First-principles data

Calculations on Mo1 O5 W1 (space group I4mm) (at 15 GPa) with DFT (PBE) yield a relative volume change of -12.69 %. Calculations on C2 Nb1 Si1 (space group P6_3mc) (at 4 GPa) with DFT (PBE) yield a relative volume change of -2.015 %. Calculations on Sc2GaAlN4 (space group R3m) (at 9 GPa) with DFT (PBE) yield a relative volume change of -3.881 %. Calculations on O5 V1 W1 (space group I4mm) (at 3 GPa) with DFT (PBEsol) yield a relative volume change of -2.129 %. Calculations on Bi1 O6 Sb1 Sr1 (space group P312) (at 5 GPa) with DFT (PBEsol) yield a relative volume change of -5.462 %. With DFT (PBEsol), we obtain for InTaO2 (space group R-3m) (at 15 GPa) a relative volume change of -18.28 %. With rev-vdW-DF2, we obtain for Se2 Ta1 Te2 W1 (space group P3m1) (at 8 GPa) a relative volume change of -11.61 %. Calculations on Ag2 S4 W1 Zr1 (space group P3m1) (at 0.5 GPa) with PBE+D3(BJ) yield a relative volume change of -0.606 %. With DFT (PBEsol), we obtain for Al2 Ga1 In4 P7 (space group R3m) (at 2 GPa) a relative volume change of -2.535 %. Calculations on ilmenite-type CaSnO3 (at 9 GPa) with DFT (PBEsol) yield a relative volume change of -5.993 %. Calculations on ordered Hf0.25Zr0.75N (space group P-3m1) (at 4 GPa) with DFT (PBEsol) yield a relative volume change of -1.431 %. Calculations on Be1 O4 S1 (space group I-4) (at 6 GPa) with DFT (PBE) yield a relative volume change of -14.03 %. With DFT (PBEsol), we obtain for ZrSi3C2Ge2 (space group R3m) (at 12 GPa) a relative volume change of -8.078 %. With DFT (PBE), we obtain for Cs2FI (space group R-3m) (at 3 GPa) a relative volume change of -15.05 %. With DFT (PBEsol), we obtain for Co7 Pd6 Pt1 (space group P4/mmm) (at 4 GPa) a relative volume change of -1.780 %. With rev-vdW-DF2, we obtain for C3 Ge1 Si4 (space group P3m1) (at 4.5 GPa) a relative volume change of -6.046 %.